First-principles data

| Compound | Space group | System | Method | Computed band gap [eV] | experiment |
|---|---|---|---|---|---|
| Mg3ZnO4 | P4/mmm | - | DFT-HSE06 | 4.52 | - |
| Zr2As | Pnnm | NM calculation | r²SCAN+rVV10 | 0.00 | - |
| CeGaO3 | Pnma | - | DFT-HSE06 | 3.38 | - |
| GaSbO4 | Pnc2 | - | DFT-HSE06 | 3.30 | - |
| Na3FeCrV3O12 | Ia-3 | - | DFT-r2SCAN | 1.13 | - |
| Zn2In2Te5 | C2 | - | HSE06 with spin-orbit coupling | 1.43 | - |
| Nb2MoReAu2 | P4mm | - | DFT-r2SCAN | 0.00 | - |
| ScAsO3 | Pnma | - | DFT-r2SCAN | 2.32 | - |
| Ba3YPd4 | P21/m | - | DFT-r2SCAN | 0.00 | - |
| NaMgZnBeScSe5 | Pm | - | DFT-HSE06 | 2.31 | - |
| GaAl2Se3 | C2/m | - | G0W0 with spin-orbit coupling | 3.03 | - |
| Pb3V2O8 | R-3m | - | DFT-r2SCAN | 3.35 | - |
| c-HfO2 | - | - | DFT-HSE06 | 5.41 | HfO2 (phase not stated): band gap 5.9 eV |
| Ca2ZnAlO3(PO4) | P2_1 | - | DFT-r2SCAN | 4.60 | - |
| KSr3Pb3Cl13 | R3 | - | G0W0 with spin-orbit coupling | 5.64 | - |
| BaPbScTaO6 | R3m | - | DFT-r2SCAN | 3.69 | - |
| Li4Cd2P2Se | P-3m1 | - | DFT-HSE06 | 2.07 | - |
| In2Se5 | C2/c | - | DFT-HSE06 | 1.90 | - |
| La2NI2 | R-3m | - | r²SCAN+rVV10 | 0.00 | - |
| Au2In2SeF6 | Fd-3m | - | DFT-HSE06 | 1.79 | - |
| lime (CaO) | - | - | an optimally tuned hybrid | 6.37 | band gap 6.9 eV (direct, optical) |
| Ba4CuScHf2O9Se | P4/nmm | - | DFT-HSE06 | 2.86 | - |
| Ca7Ge2S6 | R-3m | - | DFT-HSE06 | 0.28 | - |
| LiSc2HfTiN5 | P41 | - | DFT-HSE06 | 1.92 | - |